Simulation summary

α-cristobalite SiO2(101) slab terminated with OCH3 at 4.9 groups/nm², reaction C-H* + RuO4 → C-(RuO4·H)*, surface cell area 1.63 nm²
functional: ωB97M-V//r2SCAN+rVV10
remark: not checked against measurements
reaction energy (from the separated reactants to the adsorbed products, with the surface annealed): -2.93 eV

hydroxylated monoclinic HfO2(-111), with 2.3 terminal OH and 2.3 bridging OH per nm², reaction Mo(CO)6 → MoC6O6* (in which the surface's O-H bond parts), 1.31 nm² cell
functional: HSE06-D3(BJ)//r2SCAN+rVV10
remark: not checked against measurements
reaction energy (from the separated reactants to the adsorbed products): -1.21 eV

TiN(111) terminated by a full O overlayer where the next N plane would sit, with one H per three O, reaction O-H* + Hf(MeCp)2Me2 → O-Hf(MeCp)2Me* + CH4 (Hf(MeCp)2Me2 = dimethylbis(methylcyclopentadienyl)hafnium), surface cell area 1.62 nm²
functional: rev-vdW-DF2//r2SCAN+rVV10
remark: not checked against measurements
reaction energy (from the separated reactants to the separated products): -1.73 eV